Calculated properties

NiPt2 (Pnma) | r²SCAN | total magnetic moment per atom: 0.5 Bohr magnetons per atom
CuGePSe (R3m) | r²SCAN | total magnetic moment per atom: 0.0 Bohr magnetons per atom
Ta₂Hf₂C₃ (C2/m) | r²SCAN | total magnetic moment per atom: 0.0 Bohr magnetons per atom
ordered V₃Sn₀.₅Si₀.₅ (Pm3̄) | PBEsol | total magnetic moment per atom: 0.0 Bohr magnetons per atom
orthorhombic SnTi₃ | r²SCAN | total magnetic moment per atom: 0.0 Bohr magnetons per atom
SnGd₄Se₃ (R3̄m) | HSE06 (remark: the magnetic order is undecided) | total magnetic moment per atom: 3.6 Bohr magnetons per atom
Ca2V3O8 (C2/m) | r²SCAN+U+rVV10 (remark: the magnetic order is undecided) | total magnetic moment per atom: 0.2 Bohr magnetons per atom
Fe₁₅Mn₂Sm₂ (R3̄m) | r²SCAN (remark: 4f moments left out) | total magnetic moment per atom: 2.4 Bohr magnetons per atom